Computed values

Task: estimate the PET-OMAD-S (machine-learned potential) result for Al₂LiZn₂ (#129).
Answer: lowest zone-center optical phonon frequency (negative if imaginary) 52.63 cm⁻¹

Q: What does SevenNet-l3i5 (machine-learned potential) give for AsMg₁₄Si (#38)?
A: The lowest zone-center optical phonon frequency (negative if imaginary) is 44.56 cm⁻¹.